When tetragonal Fe₆RhPt in #123 is calculated with r2SCAN, the average imaginary part of the interband relative permittivity (800–2500 nm) is 40.